A (331)-oriented surface of Mg8CuAg7Sb8 [No. 216] was studied in r²SCAN+rVV10, where its γ_surf equals 0.9 J/m².

The (01-12) surface of Zr6Ti2Re [R-3] was studied in DFT (r2SCAN), where its γ_surf equals 1.8 J/m².

Within DFT (r2SCAN), a (100)-oriented surface of CsAgGe2Cl6 [No. 205] is found to have a γ_surf of 0.1 J/m².

A (120)-oriented surface of MgSiAs2 (magnesium silicon arsenide) [No. 33] was studied in DFT (r2SCAN), where its γ_surf equals 0.7 J/m².

A (110)-oriented surface of trirutile Ta2VO6 was studied in DFT (r2SCAN), where its γ_surf equals 1.1 J/m².

Within r²SCAN+rVV10, the (10-11) surface of Bi2Nb3Te5 [R3m] (remark: may be polar) is found to have a γ_surf of 0.9 J/m².

The (11-20) surface of Y2In2Te3Se [R3m] was studied in DFT (r2SCAN), where its γ_surf equals 0.5 J/m².

A (010)-oriented surface of Ta2VRe2 [No. 63] was studied in DFT (r2SCAN), where its γ_surf equals 3.4 J/m².

Within DFT (r2SCAN), a (221)-oriented surface of LiAg3 [No. 221] is found to have a γ_surf of 0.9 J/m².

The (101) surface of AgZn3 [Pmm2] was studied in DFT (r2SCAN), where its γ_surf equals 0.8 J/m².

Within DFT (r2SCAN), a (152)-oriented surface of Mg2CdGa2Sb2Se3 [No. 44] is found to have a γ_surf of 0.5 J/m².

A (112)-oriented surface of CaCo2Ni2 [No. 139] was studied in DFT (r2SCAN), where its γ_surf equals 1.3 J/m².

A (211)-oriented surface of Mg6PdO8 [No. 225] was studied in DFT (r2SCAN), where its γ_surf equals 2.3 J/m².

A (010)-oriented surface of Zn(OH)2·H2O [No. 1] was studied in DFT (r2SCAN), where its γ_surf equals 0.3 J/m².

A (001)-oriented surface of CaHf3S6 [No. 12] was studied in DFT (PBEsol), where its γ_surf equals 0.5 J/m².

Within DFT (r2SCAN), a (010)-oriented surface of RaAg [No. 63] is found to have a γ_surf of 0.3 J/m².

Within DFT (r2SCAN), a (105)-oriented surface of Mo5Ru3Al2 [No. 123] is found to have a γ_surf of 2.7 J/m².

A (031)-oriented surface of BaGa2Si4 [No. 70] was studied in DFT (r2SCAN), where its γ_surf equals 0.8 J/m².

A (11-20)-oriented surface of ScNb3O6 [No. 182] was studied in DFT (r2SCAN), where its γ_surf equals 1.9 J/m².

Within DFT (r2SCAN), a (20-1)-oriented surface of Ga4Al6BiSb7As2 [No. 1] is found to have a γ_surf of 0.6 J/m².

A (11-20)-oriented surface of Fe4CoAlSi4 [No. 160] was studied in DFT (r2SCAN), where its γ_surf equals 1.8 J/m².

Within DFT (r2SCAN), a (11-24)-oriented surface of ScNbB4 [No. 191] is found to have a γ_surf of 3.0 J/m².

Within r²SCAN+rVV10, the (310) surface of Y4BiMgSe4 [I4/m] is found to have a γ_surf of 0.7 J/m².

The (102) surface of LiFe2CrRh2O8 [P43212] was studied in r²SCAN+U (remark: may be polar), where its γ_surf equals 1.7 J/m².